At the dielectric-dependent PBE0 level, an a-Ti0.6Hf0.4O2/GaN gate stack (remark: a learned potential made the glass) shows a computed insulator gap of 4.914 eV.

According to dielectric-dependent PBE0, amorphous Si0.9Ga0.1O1.67N0.19 on monolayer MoTe2 (remark: a learned potential made the glass; this method failed its lab check) has a computed insulator gap of 8.167 eV.

According to dielectric-dependent PBE0, an a-La0.9Al0.1O0.91N0.39/Si gate stack (remark: a learned potential made the glass; this method failed its lab check) has a computed insulator gap of 3.104 eV.

According to dielectric-dependent PBE0, an a-Ga0.9Al0.1O1.5/GaN gate stack (remark: a learned potential made the glass) has a computed insulator gap of 4.931 eV.

At the dielectric-dependent PBE0 level, an a-Ba0.6Si0.4O1.4/4H-SiC gate stack (remark: a learned potential made the glass) shows a computed insulator gap of 6.277 eV.

At the dielectric-dependent PBE0 level, an a-Si0.7Zr0.3O2/Si gate stack (remark: a learned potential made the glass; this method failed its lab check) shows a computed insulator gap of 8.192 eV.

At the dielectric-dependent PBE0 level, an a-Be0.7Sr0.3O/GaN gate stack (remark: a learned potential made the glass) shows a computed insulator gap of 6.576 eV.

According to dielectric-dependent PBE0, an a-Ta0.6Si0.4O1.67N0.42/GaN gate stack (remark: a learned potential made the glass) has a computed insulator gap of 4.916 eV.

At the dielectric-dependent PBE0 level, an a-SiO2/1L-WSe2 gate stack (remark: a learned potential made the glass; this method failed its lab check) shows a computed insulator gap of 9.830 eV.

At the dielectric-dependent PBE0 level, an a-Al0.9Nd0.1O1.09N0.27/SiGe gate stack (remark: a learned potential made the glass; this method failed its lab check; 4f levels left out) shows a computed insulator gap of 5.747 eV.

According to dielectric-dependent PBE0, amorphous Al0.5Hf0.5O1.27N0.32 on Si (remark: a learned potential made the glass; this method failed its lab check) has a computed insulator gap of 5.512 eV.

According to dielectric-dependent PBE0, amorphous Nb0.7B0.3O2.2 on Si (remark: a learned potential made the glass; this method failed its lab check) has a computed insulator gap of 5.450 eV.

At the dielectric-dependent PBE0 level, an a-La0.6Ga0.4O1.5/Si gate stack (remark: a learned potential made the glass; this method failed its lab check) shows a computed insulator gap of 5.359 eV.

At the dielectric-dependent PBE0 level, an a-B2Sr2O5/4H-SiC gate stack (remark: a learned potential made the glass) shows a computed insulator gap of 6.730 eV.

At the dielectric-dependent PBE0 level, an a-Pr0.6Mg0.4O1.3/GaN gate stack (remark: a learned potential made the glass; 4f levels left out) shows a computed insulator gap of 5.046 eV.

According to dielectric-dependent PBE0, an a-Ti0.8Hf0.2O2/4H-SiC gate stack (remark: a learned potential made the glass) has a computed insulator gap of 4.806 eV.

At the dielectric-dependent PBE0 level, an a-Si0.9Hf0.1O2/Si gate stack (remark: a learned potential made the glass; this method failed its lab check) shows a computed insulator gap of 9.132 eV.

According to dielectric-dependent PBE0, an a-Al0.8Si0.2O0.97N0.42/4H-SiC gate stack (remark: a learned potential made the glass) has a computed insulator gap of 5.904 eV.

At the dielectric-dependent PBE0 level, amorphous Zr0.9Hf0.1O2 on 4H-SiC (remark: a learned potential made the glass) shows a computed insulator gap of 5.576 eV.

At the dielectric-dependent PBE0 level, an a-Zr0.7Mg0.3O1.7/4H-SiC gate stack (remark: a learned potential made the glass) shows a computed insulator gap of 5.718 eV.

At the dielectric-dependent PBE0 level, an a-Ga0.9Si0.1O1.55/Si gate stack (remark: a learned potential made the glass; this method failed its lab check) shows a computed insulator gap of 5.164 eV.

At the dielectric-dependent PBE0 level, an a-Al0.9Y0.1O1.5/1L-MoS2 gate stack (remark: a learned potential made the glass; this method failed its lab check) shows a computed insulator gap of 7.048 eV.

At the dielectric-dependent PBE0 level, amorphous Y0.9Al0.1O1.5 on Si (remark: a learned potential made the glass; this method failed its lab check) shows a computed insulator gap of 5.844 eV.

At the dielectric-dependent PBE0 level, amorphous Y0.7Ti0.3O1.65 on GaN (remark: a learned potential made the glass) shows a computed insulator gap of 5.524 eV.

At the dielectric-dependent PBE0 level, an a-Al2Zr2O7/1L-WS2 gate stack (remark: a learned potential made the glass; this method failed its lab check) shows a computed insulator gap of 6.333 eV.

According to dielectric-dependent PBE0, an a-Sc0.9Sr0.1O1.45/Si gate stack (remark: a learned potential made the glass; this method failed its lab check) has a computed insulator gap of 5.912 eV.

At the dielectric-dependent PBE0 level, an a-Hf0.9Al0.1O1.19N0.51/GaP gate stack (remark: a learned potential made the glass; this method failed its lab check) shows a computed insulator gap of 4.381 eV.

At the dielectric-dependent PBE0 level, an a-B0.8Ge0.2O1.37N0.15/InGaAs2 gate stack (remark: a learned potential made the glass; this method failed its lab check) shows a computed insulator gap of 8.237 eV.

According to dielectric-dependent PBE0, an a-Ba0.7Nb0.3O1.45/GaN gate stack (remark: a learned potential made the glass) has a computed insulator gap of 5.076 eV.

At the dielectric-dependent PBE0 level, an a-B0.5Ba0.5O0.91N0.23/GaN gate stack (remark: a learned potential made the glass) shows a computed insulator gap of 5.323 eV.

At the dielectric-dependent PBE0 level, an a-Y0.8Sr0.2O1.2N0.13/SiGe3 gate stack (remark: a learned potential made the glass; this method failed its lab check) shows a computed insulator gap of 4.175 eV.

At the dielectric-dependent PBE0 level, an a-Si0.8Al0.2N1.27/4H-SiC gate stack (remark: a learned potential made the glass) shows a computed insulator gap of 4.903 eV.